MnS6F2 (C2/m) by r2SCAN+rVV10 => band-gap shift per unit pressure 13.7 meV/GPa, theoretical dE_g/d ln V -0.44 eV, relative change in magnetic moment per unit volumetric strain, (dM/M)/(dV/V) 0.04, B 31.9 GPa
Ba3TeSe2 (Immm) by r2SCAN+rVV10 => band-gap shift per unit pressure -49.3 meV/GPa, theoretical dE_g/d ln V 1.84 eV, B 37.3 GPa
MgMnTe4 (P21/c) by r2SCAN+rVV10 => band-gap shift per unit pressure -84.5 meV/GPa, theoretical dE_g/d ln V 3.79 eV, theoretical slope of the minimum direct gap vs. ln(V/V0) 3.22 eV, relative change in magnetic moment per unit volumetric strain, (dM/M)/(dV/V) 0.19, B 44.8 GPa
MnSb2N4H8S4 (C2/c) by r2SCAN+rVV10 => band-gap shift per unit pressure -225 meV/GPa, theoretical dE_g/d ln V 6.40 eV, theoretical slope of the minimum direct gap vs. ln(V/V0) 4.75 eV, relative change in magnetic moment per unit volumetric strain, (dM/M)/(dV/V) 0.03, B 28.4 GPa
GeVTe6 (C2/m) by r2SCAN+rVV10 => band-gap shift per unit pressure -100 meV/GPa, theoretical dE_g/d ln V 2.21 eV, theoretical slope of the minimum direct gap vs. ln(V/V0) 1.11 eV, relative change in magnetic moment per unit volumetric strain, (dM/M)/(dV/V) 0.63, B 22.1 GPa
Cu6VWSe8 (F-43m) by r2SCAN => band-gap shift per unit pressure -31.1 meV/GPa, theoretical dE_g/d ln V 1.17 eV, relative change in magnetic moment per unit volumetric strain, (dM/M)/(dV/V) 0.26, B 37.6 GPa
BaCaGaF7 (P2/c) by r2SCAN => band-gap shift per unit pressure 61.7 meV/GPa, theoretical dE_g/d ln V -4.07 eV, theoretical slope of the minimum direct gap vs. ln(V/V0) -4.07 eV, B 66.0 GPa
HgC12N6H8Cl2 (P-1) by r2SCAN+rVV10 => band-gap shift per unit pressure -109 meV/GPa, theoretical dE_g/d ln V 1.38 eV, theoretical slope of the minimum direct gap vs. ln(V/V0) 1.38 eV, B 12.7 GPa
atacamite-type Cd2(OH)3Cl by r2SCAN => band-gap shift per unit pressure 7.3 meV/GPa, theoretical dE_g/d ln V -0.26 eV, theoretical slope of the minimum direct gap vs. ln(V/V0) -0.26 eV, B 36.2 GPa
Pb5(PO4)3F (P63/m) by r2SCAN => band-gap shift per unit pressure 10.2 meV/GPa, theoretical dE_g/d ln V -0.75 eV, theoretical slope of the minimum direct gap vs. ln(V/V0) -1.80 eV, B 73.4 GPa
MgCd3Te4 (P-43m) by r2SCAN+rVV10 => band-gap shift per unit pressure 86.2 meV/GPa, theoretical dE_g/d ln V -3.59 eV, theoretical slope of the minimum direct gap vs. ln(V/V0) -3.59 eV, B 41.7 GPa
AgNbS3 (P-1) by r2SCAN+rVV10 => band-gap shift per unit pressure -64.6 meV/GPa, theoretical dE_g/d ln V 2.30 eV, theoretical slope of the minimum direct gap vs. ln(V/V0) 1.24 eV, B 35.6 GPa
Sr3Al2HfO8 (P-3m1) by r2SCAN => band-gap shift per unit pressure 35.0 meV/GPa, theoretical dE_g/d ln V -4.07 eV, theoretical slope of the minimum direct gap vs. ln(V/V0) -3.78 eV, B 116 GPa
cubic BaCl2 by r2SCAN+rVV10 => band-gap shift per unit pressure 15.1 meV/GPa, theoretical dE_g/d ln V -0.52 eV, theoretical slope of the minimum direct gap vs. ln(V/V0) -0.52 eV, B 34.4 GPa [measured: BaCl2 (Pnma): bulk modulus = 47.2 GPa]
CaAl2F8 (C2/c) by r2SCAN => band-gap shift per unit pressure 65.7 meV/GPa, theoretical dE_g/d ln V -2.09 eV, theoretical slope of the minimum direct gap vs. ln(V/V0) -2.29 eV, B 31.8 GPa
Cu3O2(BO3) (P21/c) by r2SCAN => band-gap shift per unit pressure -16.8 meV/GPa, theoretical dE_g/d ln V 1.07 eV, theoretical slope of the minimum direct gap vs. ln(V/V0) 0.71 eV, relative change in magnetic moment per unit volumetric strain, (dM/M)/(dV/V) -0.81, B 63.8 GPa